ωB97M-V/SMD//B3LYP-D4 gives the fourth intermediate in the aqueous cleavage of the Hf-N bond of Hf(NH2)3-NHHf(NH2)3 (a cluster model of a nitrogen-rich nitride of Hf) by HF2⁻ (3 further explicit waters, etchant at 1 mol/L, a path on which the metal first binds the new group; at this point: with the bond whole and a new group other than water on the metal) a Wiberg bond index of the Hf–N bond to the leaving group of 0.47, a charge of the central Hf in Knizia's intrinsic atomic orbital scheme of 1.67 e and an IAO-derived partial atomic charge on the N being displaced of -0.94 e.

ωB97M-V/SMD//B3LYP-D4 gives the second transition state in the aqueous cleavage of the Hf-N bond of HfF3-NHHf(OH)3 (a cluster model of the oxidised surface of a nitride of Hf) by HF with H3O⁺ (3 further explicit waters, etchant at 1 mol/L, its parts already together, a path on which the metal first binds the new group; at this point: Hf-N breaks) a Wiberg bond index of the Hf–N bond to the leaving group of 0.11, a charge of the central Hf in Knizia's intrinsic atomic orbital scheme of 1.89 e and an IAO-derived partial atomic charge on the N being displaced of -0.97 e.